First-principles data

When an isolated sheet of ScSe$_{2}$ is calculated with LDA, the calculated largest gap near E$_{F}$ is 1.578 eV and the calculated HOMO-LUMO energy gap ΔE$_{HL}$ is 1.578 eV.
We ran LDA on GaGe$_{2}$Sb (I-42d) and found that its mean atomic volume is 25.1 Å^3/atom.
When PbSnS2 (P-1) is calculated with HSE06, the calculated HOMO-LUMO energy gap ΔE$_{HL}$ is 0.193 eV.
We ran r2SCAN on a (10-10)-oriented film of Hf$_{2}$ZnC (film thickness ~8 Å, plane indexed on the ordered lattice, Pb replacing the outermost Zn atoms) and found that its electron work function is 3.90 eV.